With r²SCAN + harmonic transition-state theory, we obtain for V_O near the Al₂O₃/GaN(0001) interface (1.1 Å into the amorphous Al2O3 from interface 2, the N face, (000-1), of GaN against Al2O3, total charge +2, reaction: among the atoms of H in the O vacancy + H on a nearby anion, a step that breaks N-H, Al-H, Al-O, Al-H and Al-O and forms N-Al, Al-H, Al-H and O-H) (remark: one path at one site in one model; a more direct path may be much lower; only H's modes are counted; no tunnelling; not checked against measurements) a KIE (k_H/k_D) of the forward reaction at 125 °C of 3.1, a KIE (k_H/k_D) of the forward reaction at 400 °C of 2.1, a reverse-rate isotope ratio, H over D, at T = 125 °C of 3.3 and a reverse-rate isotope ratio, H over D, at T = 400 °C of 2.2.

With r²SCAN + harmonic transition-state theory, we obtain for a Ge-centred dangling bond with Si₂Ge back-bonds near the SiO₂/Si₀.₅Ge₀.₅(001) interface with Si₀.₅Ge₀.₅ at its own relaxed lattice constant (0.5 Å into the Si0.5Ge0.5 from interface 2, total charge 0, reaction: Ge-H + HCl → Ge-Cl + H2) (remark: one path at one site in one model; the start differs between HSE06 and r2SCAN; only H's modes are counted; no tunnelling; not checked against measurements) a KIE (k_H/k_D) of the forward reaction at 125 °C of 1.8 and a KIE (k_H/k_D) of the forward reaction at 400 °C of 1.5.

Calculations on a Si dangling bond with threefold C back-bonding near the nitrided SiO₂/4H-SiC interfaces on the polar c-plane faces (0.7 Å into the 4H-SiC from interface 1, the Si face, (0001), of 4H-SiC against nitrided SiO2, total charge 0, reaction: Si-H + NH3 → Si-NH2 + H2) with r²SCAN + harmonic transition-state theory (remark: one path at one site in one model; an end point may not be fully relaxed; only H's modes are counted; no tunnelling; not checked against measurements) yield a KIE (k_H/k_D) of the forward reaction at 125 °C of 4.5, a KIE (k_H/k_D) of the forward reaction at 400 °C of 2.6, a reverse-rate isotope ratio, H over D, at T = 125 °C of 2.4 and a reverse-rate isotope ratio, H over D, at T = 400 °C of 2.0.

Calculations on an N(Si)2(Ga) dangling-bond defect near the interfaces of Si₃N₄ with the polar faces of Al₀.₂₅Ga₀.₇₅N (1.5 Å into the amorphous Si3N4 from interface 1, the metal face, (0001), of Al0.25Ga0.75N against Si3N4, total charge 0, reaction: N-H → bare N + H on a nearby anion) with r²SCAN + harmonic transition-state theory (remark: one path at one site in one model; only H's modes are counted; no tunnelling; not checked against measurements) yield a KIE (k_H/k_D) of the forward reaction at 125 °C of 3.6, a KIE (k_H/k_D) of the forward reaction at 400 °C of 2.2, a reverse-rate isotope ratio, H over D, at T = 125 °C of 3.5 and a reverse-rate isotope ratio, H over D, at T = 400 °C of 2.3.

With r²SCAN + harmonic transition-state theory, we obtain for an O vacancy near the interface of Si4O5N2 on Si(001) (1.9 Å into the amorphous Si4O5N2 from interface 1, total charge 0, reaction: Si-Si + HF → Si-F + H-Si) (remark: one path at one site in one model; only H's modes are counted; no tunnelling; not checked against measurements) a KIE (k_H/k_D) of the forward reaction at 125 °C of 3.0, a KIE (k_H/k_D) of the forward reaction at 400 °C of 2.1, a reverse-rate isotope ratio, H over D, at T = 125 °C of 2.8 and a reverse-rate isotope ratio, H over D, at T = 400 °C of 1.9.

Calculations on near-interface V_S, amorphous HfO₂ on 1L MoS₂ (1.5 Å into the monolayer MoS2 from interface 1, total charge +2, reaction: H in the S vacancy + H on a nearby anion → the vacancy + H2) with r²SCAN+rVV10 + harmonic transition-state theory (remark: one path at one site in one model; the H2 is bound to the site; only H's modes are counted; no tunnelling; not checked against measurements) yield a KIE (k_H/k_D) of the forward reaction at 125 °C of 1.8 and a KIE (k_H/k_D) of the forward reaction at 400 °C of 1.5.

Calculations on the •Si≡O3 defect near the interface of SiO₂ on Si-strained Si₀.₇₅Ge₀.₂₅(110) (4.3 Å into the amorphous SiO2 from interface 2, total charge 0, reaction: Si-H + HF → Si-F + H2) with r²SCAN + harmonic transition-state theory (remark: one path at one site in one model; only H's modes are counted; no tunnelling; not checked against measurements) yield a KIE (k_H/k_D) of the forward reaction at 125 °C of 3.2 and a KIE (k_H/k_D) of the forward reaction at 400 °C of 2.2.

With r²SCAN + harmonic transition-state theory, we obtain for an O vacancy near the interface of GeO2 on Ge(001) (5.1 Å into the amorphous GeO2 from interface 2, total charge 0, reaction: Ge-Ge + HF → Ge-F + H-Ge) (remark: one path at one site in one model; may include a change elsewhere in the stack; only H's modes are counted, with one too many at the saddle; no tunnelling; not checked against measurements) a KIE (k_H/k_D) of the forward reaction at 125 °C of 1.8, a KIE (k_H/k_D) of the forward reaction at 400 °C of 1.4, a reverse-rate isotope ratio, H over D, at T = 125 °C of 1.0 and a reverse-rate isotope ratio, H over D, at T = 400 °C of 1.0.